Simulation summary

formula & symmetry & functional & remark & electron effective mass [m₀] \\
\hline
La$_{2}$YNbO$_{7}$ & No. 40 & GGA-PBE & doubtful & 1.83 \\
ordered GaAs$_{0.8}$Sb$_{0.2}$ & No. 44 & GLLB-SC & - & 0.03 \\
Mg$_{2}$HfSnO$_{6}$ & No. 146 & WC & - & 0.40 \\
ordered In$_{0.5}$Ga$_{0.5}$AlO$_{3}$ & No. 146 & PBE+D3 & - & 0.30 \\